DFT results

(O2)_i in a-InGaZnO4 (270 K/ps quench), at a site beside a void where it rests at charge 0 as a triplet O2 molecule, with O bonded to no metal, and O bonded to no metal, Fermi level at the conduction band minimum, against O2 gas | HSE06 (remark: a learned potential made the glass; not checked against measurements, and a related check on crystals missed; without dispersion; one site in one model) | charged-state formation energy (q = 0): 0.51 eV
H adatom on Mo(110) precovered with 6.2 O atoms per nm², 1.12 nm² cell | rev-vdW-DF2 (remark: this method missed its lab check on clean surfaces) | formation energy relative to H2(g): -0.52 eV | adsorption energy penalty vs. the clean surface (positive = weaker binding): 0.19 eV
NH2NH* on Cl-precovered Rh(111), 4.0 Cl nm⁻², 1.01 nm² cell | RPBE//rev-vdW-DF2 (remark: the same calculation in rev-vdW-DF2 missed its lab check on clean surfaces) | ΔE_form (ref. NH3(g) and H2(g)): 1.70 eV | adsorption energy penalty vs. the clean surface (positive = weaker binding): 0.20 eV
Ru(cyclo[C(CH2CH2)CHCHCHCH]) on the Ru(10-11) surface | r²SCAN+rVV10//rev-vdW-DF2 (remark: the same calculation in rev-vdW-DF2 missed its lab check) | E_form (ref. Ru(s), CH4(g), H2(g)): 6.24 eV